wurtzite ZnO with Be on 25% of the cation sites, (0001) film at -3% biaxial strain, one quasi-random Zn36Be12O48 cell / r²SCAN+rVV10 / mean u parameter: 0.3695